Computed values

[AM05] NbW3CN3 [P-6m2]: average DOS within approximately ±0.4 eV of the Fermi level = 0.349 states/eV per atom
[vdW-DF-C09] Ta2MoN3 [P-6m2, no. 187]: average DOS within approximately ±0.4 eV of the Fermi level = 0.342 states/eV per atom
[HSE06] orthorhombic PdSi, titanium at the palladium position, 1 out of 16: average DOS within approximately ±0.4 eV of the Fermi level = 0.262 states/eV per atom
[optB86b-vdW] Pd7Te [Fm-3m, no. 225], platinum at the palladium position (next to 10 Pd and 2 Te), doped with 3.57% platinum: average DOS within approximately ±0.4 eV of the Fermi level = 1.252 states/eV per atom
[PBEsol] WCo2Ga [P4/mmm, no. 123], neutral gallium-on-tungsten antisite, 32-atom host supercell: average DOS within approximately ±0.4 eV of the Fermi level = 0.655 states/eV per atom
[HSE06] Zr2TiMo3N6 [P312, no. 149], oxygen at the nitrogen position, 1 out of 18 (remark: doubtful: the cells may differ in a second way, such as a distortion that only some of them made, so their differences needn't come from the stated change): average DOS within approximately ±0.4 eV of the Fermi level = 0.217 states/eV per atom
[PBEsol] VPd3 [Pm-3m, no. 221] (remark: not the ground state): average DOS within approximately ±0.4 eV of the Fermi level = 1.006 states/eV per atom, electron spin polarization in an energy window around E_F = 73.45 %, largest on-site spin moment = 1.271 μB
[PBEsol] Sc5Te2 [Cmcm, no. 63], neutral scandium monovacancy (site 2 of 5), 28-atom host supercell (remark: doubtful: it relaxed to a cell whose proportions differ from the given one's by over 8%): average DOS within approximately ±0.4 eV of the Fermi level = 0.987 states/eV per atom
[r2SCAN+rVV10] Ti2Ni9Sb [P4/mmm, no. 123]: average DOS within approximately ±0.4 eV of the Fermi level = 0.463 states/eV per atom
[HISS] TiTaAlC [P-6m2, no. 187], vanadium at the titanium position, 1 out of 8: average DOS within approximately ±0.4 eV of the Fermi level = 0.252 states/eV per atom
[HSE12s] TiAlTa2C4 [P2/m]: average DOS within approximately ±0.4 eV of the Fermi level = 0.163 states/eV per atom
[LDA] Y3MnAl3Ge2 [P-62m, no. 189]: average DOS within approximately ±0.4 eV of the Fermi level = 0.536 states/eV per atom, electron spin polarization in an energy window around E_F = -47.88 %, largest on-site spin moment = 1.542 μB, magnetocrystalline anisotropy energy E_MCA (positive favors an easy axis) = -0.029 meV per atom, magnetocrystalline anisotropy energy density (positive for an easy axis) = -0.251 MJ/m³, orbital magnetic moment of the most magnetic element = 0.041 μB
[PBEsol] La2AsSe [P4/mmm, no. 123], phosphorus at the selenium position, 1 out of 8: average DOS within approximately ±0.4 eV of the Fermi level = 0.363 states/eV per atom
[SCAN] ordered ScZrSe2.5S0.5 [Pm, no. 6]: average DOS within approximately ±0.4 eV of the Fermi level = 0.275 states/eV per atom
[r2SCAN+D3(BJ)] ordered HfTaS0.5Se3.5 [P3m1, no. 156], neutral selenium monovacancy (site 4 of 7), 36-atom host supercell (remark: doubtful: the cell's symmetry or starting geometry may have kept it from a lower structure): average DOS within approximately ±0.4 eV of the Fermi level = 0.484 states/eV per atom
[HSE06] Sc3Cu [Immm], neutral Sc vacancy (14-fold site), 36-atom cell: average DOS within approximately ±0.4 eV of the Fermi level = 0.829 states/eV per atom
[LDA] A15 V3Ir [Pm-3n], Zr substituting for V, 1 in 24: average DOS within approximately ±0.4 eV of the Fermi level = 0.854 states/eV per atom
[LDA] Ruddlesden–Popper Sr3V2O7, arsenic at the oxygen position (site 2 of 3), 1 out of 28: average DOS within approximately ±0.4 eV of the Fermi level = 0.342 states/eV per atom, electron spin polarization in an energy window around E_F = 10.25 %, total spin moment per cell = 1.518 μB, largest on-site spin moment = 0.462 μB
[r2SCAN] Y3Pt12Ga [P4/mmm, no. 123], neutral platinum monovacancy (site 4 of 5), 32-atom host supercell: average DOS within approximately ±0.4 eV of the Fermi level = 0.575 states/eV per atom
[PBEsol] MgRh4NiIn2 [P4/mmm, no. 123], neutral nickel monovacancy, 32-atom host supercell: average DOS within approximately ±0.4 eV of the Fermi level = 0.775 states/eV per atom, electron spin polarization in an energy window around E_F = -19.01 %, total spin moment per cell = 5.039 μB, largest on-site spin moment = 0.886 μB
[r2SCAN] Mg3Al13 [Amm2, no. 38] (remark: doubtful: the k-mesh, or the interpolation on it, may be too coarse): average DOS within approximately ±0.4 eV of the Fermi level = 0.307 states/eV per atom
[HSE06] NiCuAl4 [P-3m1], neutral Cu vacancy, 24-atom cell: average DOS within approximately ±0.4 eV of the Fermi level = 0.282 states/eV per atom
[PBEsol] Cr2Ti3Hf2N7 [R3m, no. 160], carbon at the nitrogen position (site 2 of 7), doped with 14.3% carbon: average DOS within approximately ±0.4 eV of the Fermi level = 0.418 states/eV per atom, electron spin polarization in an energy window around E_F = 14.07 %, total spin moment per cell = 4.184 μB, largest on-site spin moment = 2.091 μB
[SCAN+rVV10] Pd2AgSe4 [Fd-3m], neutral Se vacancy, 56-atom cell: average DOS within approximately ±0.4 eV of the Fermi level = 0.454 states/eV per atom